Calculated properties

| Compound | Space group | Method | Result |
|---|---|---|---|
| tetragonal lead bismuth niobate | - | r2SCAN shifted to the HSE06 gap | refractive index at 589 nm (across c) 2.56; refractive index at 589 nm (along c) 2.48 |
| BaTi₆O₁₂ | P-1 | r2SCAN+U | energy above hull 0.0 meV/atom; density 4.43 g/cm³ |
| KTlAg2I4 | I222 | r2SCAN shifted to the HSE06 gap with spin–orbit coupling | calculated onset above band gap 0.42 eV; onset of direct absorption at 10 per μm 3.33 eV; direct absorption at 589 nm 0.00 per μm; efficiency of an ideal solar cell 0.5 μm thick by direct absorption 4.8 % |
| BaYCuTe3 | P21/m | HSE06 | calculated band gap 1.03 eV |
| ScNi₄Ag | F-43m | r2SCAN | volume 12.9 Å³/atom |
| Li₃Mg₂NpO₆ | C2/m | r2SCAN shifted to the HSE06 gap | refractive index at long wavelengths 1.85; electronic permittivity 3.42; refractive index at 589 nm 1.88; birefringence at long wavelengths 0.102; birefringence at 589 nm 0.107; Abbe number 38 |
| PdPt₃Te₈ | C2/m | r2SCAN+rVV10 | states at Fermi level with spin-orbit coupling 0.44 per eV per atom |
| Ba₂CaCr₂O₆ | I4/mmm | r2SCAN+U | hole mass (in the ab plane) 2.6 m_e |
| GaRhF₆ | C2/m | r2SCAN with spin–orbit coupling | r2SCAN gap with the coupling 2.22 eV |
| CuNbF6 | R-3 | r2SCAN | mean Bader basin volume (Cu) 11.0 Å³; mean Bader basin volume (Nb) 8.9 Å³; mean Bader basin volume (F) 14.9 Å³ |
| ZnGa4 | P-421c | r2SCAN | energy of formation 0.14 eV/atom |
| ordered RhGa₀.₈Al₀.₂ | P4/mmm | r2SCAN | states at the Fermi level per eV per atom of its element (Rh 4d) 0.35; states at the Fermi level per eV per atom of its element (Ga 4s) 0.046; states at the Fermi level per eV per atom of its element (Ga 4p) 0.13; states at the Fermi level per eV per atom of its element (Al 3p) 0.12 |
| Y₅Hf | Cmmm | r2SCAN | resistivity times mean free path along worst axis 22.7 ×10⁻¹⁶ Ω m²; spin polarisation of current -55 % |
| Ba₄NiAu | C2/c | r2SCAN | energy of formation -0.21 eV/atom |
| La₂AuZn₂ | C2/m | r2SCAN | elastic constant (C44) 24.7 GPa; elastic constant (C55) 14.2 GPa; elastic constant (C66) 15.0 GPa; elastic constant (C15) 2.0 GPa; elastic constant (C25) 5.8 GPa; elastic constant (C35) 4.1 GPa |
| Ag₂NiGaF₇ | Imma | r2SCAN+U | electrons per atom (filled shells, Ga 4p) 0.5; band centre from the valence band top (filled shells, Ga 4p) -5.59 eV; electrons per atom (filled shells, F 2p) 5.6; band centre from the valence band top (filled shells, F 2p) -4.22 eV |